Calculated properties

crystal	symmetry	system	method	remark	result
reaction Ir(Me-amd)(CO)2* → Ir(Me-amd)(CO)* + CO* on Ir(111) precovered with 5.6 CO per nm²	-	1.61 nm² cell, Me-amd: N,N'-dimethylacetamidinate	harmonic transition-state theory on optB88-vdW//rev-vdW-DF2	the same calculation in rev-vdW-DF2 missed its lab check on clean surfaces' barriers; the barrier may be too high, as the path starts above the reactants' lowest state; may be too fast, as any rise to the separated fragments isn't counted	log10 of the forward rate constant in s⁻¹ (200 °C) 10.6; log10 of the forward rate constant in s⁻¹ (300 °C) 11.1; log10 of the forward rate constant in s⁻¹ (400 °C) 11.4; log10 of the reaction probability per collision from the gas (300 °C, if the layer doesn't block it) 0.0
the gas-phase dissociative ionization e⁻ + WOCl4(OH2) → WOCl4 + H2O⁺ + 2 e⁻	-	-	CCSD(T)//ωB97X-D3(BJ)	not checked against measurements; some of this molecule's thresholds have a large triples correction	thermochemical threshold energy at 0 K 13.15 eV
reaction AlH3(N(CH3)3)* → AlH2(N(CH3)3)* + H* on Al/Rh-terminated RhAl(110) precovered with 15.8 Al per nm²	-	cell cross-section 1.01 nm^2	harmonic transition-state theory on r2SCAN+rVV10//rev-vdW-DF2	the same calculation in rev-vdW-DF2 missed its lab check on clean surfaces' barriers; the surface itself rearranges; an adsorbed state may be short-lived; the barrier may be too high, as the path starts above the reactants' lowest state; may be too fast, as any rise to the separated fragments isn't counted	log10 of the forward rate constant in s⁻¹ (200 °C) 7.1; log10 of the forward rate constant in s⁻¹ (300 °C) 8.1; log10 of the forward rate constant in s⁻¹ (400 °C) 8.8
amorphous ternary oxide containing indium and zinc in a mole ratio of 1 to 5	-	Zn atom (neighbours O at 1.95, 1.98 and 2.05 Å; H at 1.57 Å; nearest metal Zn at 2.63 Å; 1.57 Å from the defect) at an O vacancy with one H 2.2 Å away (charge -1; as H on metal; the missing O was bonded to 4 Zn; the metals nearest to the vacant site are Zn at 1.6 Å, Zn at 1.6 Å, Zn at 1.9 Å, Zn at 2.3 Å and Zn at 3.4 Å)	r2SCAN	such values missed their lab check; a learned potential made the glass; it may ionize in a larger cell; metals trap two of the electrons, and in HSE06 such forms are almost never as stable as charge +1	quadrupole coupling C_Q of ⁶⁷Zn 23.8 MHz; field-gradient asymmetry η 0.36
the bcc V(110) / bcc W(110) junction	-	listed from the bottom up, matched at 9:8 surface cells, strained by up to 0.1%, each crystal's close-packed rows turned from the last one's by 19°	RPBE	the same calculation in r2SCAN missed its lab check; an idealized interface; a lower electronic state may exist	work of adhesion (between the lower V and the upper W) 4.89 J/m²
Cu-site Ag at the symmetric tilt grain boundary with (112) boundary plane and [1-10] tilt axis in θ-CuAl2	-	areal solute density 1/0.83 nm⁻²	RPBE	not checked against measurements	segregation energy from a substitutional site in bulk CuAl2 (negative if bound) (most stable site) -0.37 eV
ZB gallium monoarsenide	-	boron–vacancy complex (BGa–VGa), charge -2, spin 1/2, about Cs symmetry, nucleus: As with 3 Ga at 2.42 to 2.45 Å, 3.78 Å from the atom with the most spin, mean of 2 alike	DD-PBE0 on HSE06 geometries	-	quadrupole coupling eQVzz/h of ⁷⁵As -45.1 MHz; net spin on the atom (in its Voronoi cell) 0.045 electrons
extra Mn atom in fluorosilicate glass (SiOF) with 7% F	-	charge state +1, E_F at midgap, averaged over the lowest-energy site of each cell	PBEsol on r2SCAN geometries	not checked against measurements; the glass is a bond-switching model	solution energy (against bulk Mn) 3.41 eV; solution energy (against a free Mn atom) -1.14 eV
gas-phase ligand exchange between NbH2F3 and AlH3 to form NbH3F2 and AlH2F	-	-	CCSD(T)//ωB97X-D3(BJ)	not checked against measurements	reaction enthalpy at 298 K -74.1 kJ/mol
amorphous In-Ga oxide (In:Ga = 1:2)	-	In atom (with a share of the trapped electrons; neighbours O at 2.10, 2.38 and 2.54 Å; nearest metal Ga at 3.04 Å; 2.52 Å from the defect) at an O vacancy holding one H (charge -1; as H on metal; the missing O was bonded to 1 In and 3 Ga; nearest metals Ga at 1.7 Å, Ga at 1.9 Å, Ga at 2.2 Å, In at 2.5 Å and Ga at 3.4 Å)	LAK ΔSCF on r2SCAN geometries	not checked against measurements; a learned potential made the glass; it may ionize in a larger cell; metals trap two of the electrons, and in HSE06 such forms are almost never as stable as charge +1; without the cell's charged background, about 0.2 eV higher per unit of positive charge	core-level In 3d binding-energy shift (relative to its element's mean in the defect-free film) -1.06 eV
amorphous ternary oxide containing gallium and zinc in a mole ratio of 1 to 1	-	Ga atom (with a share of the trapped electrons; neighbours O at 1.89, 1.93 and 1.98 Å; nearest metal Ga at 2.54 Å; 1.55 Å from the defect) at an O vacancy (charge 0; the missing O was bonded to 2 Ga and 1 Zn; nearest metals Ga at 1.5 Å, Ga at 1.7 Å, Zn at 2.5 Å, Ga at 3.5 Å and Ga at 3.8 Å)	LAK ΔSCF on r2SCAN geometries	not checked against measurements; a learned potential made the glass	core-level Ga 2p binding-energy shift (relative to its element's mean in the defect-free film) 0.07 eV
hydroxyl-covered anatase TiO2(001) with a terminal OH density of 4.7 × 10¹⁴ cm⁻²	-	C atom (in C3H6O; bonded to 3 H and C; one of 2 alike) of reacted acetone (turned into C3H7O2 (with OH from the slab, on Ti)), adsorbate coverage of 0.78 per nm²	r2SCAN on r2SCAN+rVV10 geometries	the real surface's full reconstruction is left out; other products may be lower	Bader charge of C (ground state) 0.00 e; Bader charge of C (with the core hole, counting its charge) -1.11 e; adsorbate's gain of Bader electrons with the core hole (which overstates the charge transfer) 0.21; range of the initial-state C 1s shifts over the like atoms (highest less lowest) 0.09 eV
bare β-Ga2O3 (010) surface	-	Si atom (in SiH3; bonded to 3 H, and to O of the surface) of reacted SiH4 (split into SiH3 (on O) and H (on Ga)), adsorbate coverage of 0.73 per nm²	PBEsol ΔSCF on r2SCAN+rVV10 geometries	its lab check passed, but had no case like this; the surface is metastable, as it has a lower form; other products may be lower	core-level Si 2p3/2 binding energy (from the vacuum level of the adsorbate-free surface, calibrated to one measured line) 107.00 eV
pristine β-Si3N4(0001)	-	etch step F2(g) → 2 F (each on 1 Si) (F2 breaking its F-F bond), supercell cross-section 1.50 nm²	r2SCAN+rVV10	not checked against measurements; no saddle was found; the surface is metastable, as it has a lower form	activation barrier (from the start of the path) 0.00 eV
tungstia (WO3)	P21/c	substitutional manganese on the tungsten site (MnW), chemical potentials referenced to the elemental phases	r2SCAN with HSE06 band edges	not checked against measurements	formation energy with Fermi level in mid gap 5.24 eV; most stable charge with Fermi level in mid gap -2 e
4H-SiC(000-1), with one H on each top C atom, after adsorbing 6.1 O per nm²	-	0.98 nm² cell	HSE06//r2SCAN+rVV10	a rebuilt layer, which a real surface needn't reach; on the hexagonally stacked one of this polytype's two terraces; r2SCAN+rVV10 missed its lab check on level shifts; this coverage is unstable against its neighbours, or a lower structure was missed	highest occupied level of the slab's upper half (relative to vacuum) -4.07 eV; lowest unoccupied level of the slab's upper half (relative to vacuum) -1.30 eV
bcc elemental tantalum	-	cobalt–vacancy complex (CoTa–VTa), at the global minimum of its migration energy profile	RPBE	the same calculation in PBEsol missed its lab check	lowest principal value of the elastic dipole (positive if it expands the crystal) -19.4 eV; middle principal value of the elastic dipole (positive if it expands the crystal) -19.4 eV; highest principal value of the elastic dipole (positive if it expands the crystal) -19.1 eV
adsorbate-free Cu(111)	-	C atom (bonded to 2 H, N and C; one of 4 alike) of intact adsorbed SiH2(NEt2)2, adsorbate coverage of 0.67 per nm²	r2SCAN ΔSCF on r2SCAN+rVV10 geometries	not checked against measurements	core-level C 1s binding-energy shift (relative to C bonded to 2 H, N and C in gaseous SiH2(NEt2)2, after adding the adsorbate-free surface's work function) -0.41 eV; initial-state part of the C 1s shift (relative to C bonded to 2 H, N and C in gaseous SiH2(NEt2)2, after adding the adsorbate-free surface's work function) 1.25 eV; final-state (screening) part of the C 1s shift (relative to C bonded to 2 H, N and C in gaseous SiH2(NEt2)2, after adding the adsorbate-free surface's work function) -1.66 eV
α-aluminum(III) oxide	-	calcium–silicon complex (CaAl–SiAl), charge-state-specific ground-state geometry	DD-r2SCAN	the supercell may bias an open shell's anisotropy; not checked against measurements	slope of the formation energy with tensile biaxial strain in the (001) plane (charge +1, Fermi level at the valence band top) -191 meV/%; slope of the formation energy with tensile strain under uniaxial stress along [100] (charge +1, Fermi level at the valence band top, minimum over orientations) -101 meV/%; slope of the formation energy with tensile strain under uniaxial stress along [100] (charge +1, Fermi level at the valence band top, maximum over orientations) -45 meV/%
H3PO4 attack on a Si(OSiH3)(OH)2-OSiH3 cluster representing SiO2 with Si–O bond rupture in aqueous medium	-	4 extra explicit H2O, [etchant] = 1 M, associative pathway	ωB97M-V/SMD//B3LYP-D4	this method missed its lab check; the change with temperature is unreliable	Gibbs energy barrier at 80 °C (largest rise from the reactants or any minimum reached first) 80.7 kJ/mol; log10 of the Eyring rate per bond in s⁻¹ (80 °C, 1 mol/L of etchant) 0.9; Gibbs energy barrier at 160 °C (largest rise from the reactants or any minimum reached first) 99.5 kJ/mol; log10 of the Eyring rate per bond in s⁻¹ (160 °C, 1 mol/L of etchant) 1.0
Ru(0001) with a (2×2) O adlayer at quarter-monolayer coverage in hcp hollows	-	band of the C-C stretch of CH bonded to two C and two Ru (mixed with the bend of CH bonded to two C and two Ru; C-C stretch of CH bonded to two C and Ru; one mode per cell) at the reacting site after the step RuCp2 → C10H9Ru* + H* (RuCp2 dissociates at a C-H bond of a ring), supercell cross-section 1.0 nm²	r2SCAN+rVV10	not checked against measurements; the product may have lower forms	infrared intensity (per cell, field normal to the surface) 2.2 km/mol
bare Al(111) substrate	-	ordered monolayer of the thiol C12H23F3S (R-SH → RS* + ½ H2, R = 12,12,12-trifluorododecyl)	rev-vdW-DF2	this kind of calculation missed its lab check	packing density with the lowest energy per molecule (out of 3.63, 4.15 and 4.84) 3.63 molecules/nm²
monoclinic ZrO2	P21/c	Al on Zr's site next to Sc on Zr's site, charge -1, spin 1/2, about C1 symmetry, nucleus: Al with 6 O at 1.86 to 2.05 Å, part of the defect, 2.05 Å from the atom with the most spin	DD-PBE0 on HSE06 geometries	this charge is never the stable one	quadrupole coupling eQVzz/h of ²⁷Al 4.95 MHz; net spin on the atom (in its Voronoi cell) -0.007 electrons
reaction NiCp(NO)* → Ni(NO)* + (Cp)* on Ni(111)	-	-	harmonic transition-state theory on RPBE//rev-vdW-DF2	only an estimate, as no saddle converged	log10 of the forward rate constant in s⁻¹ (200 °C) -1.5; log10 of the forward rate constant in s⁻¹ (300 °C) 0.9; log10 of the forward rate constant in s⁻¹ (400 °C) 2.6; log10 of the reaction probability per collision from the gas (300 °C) -11.8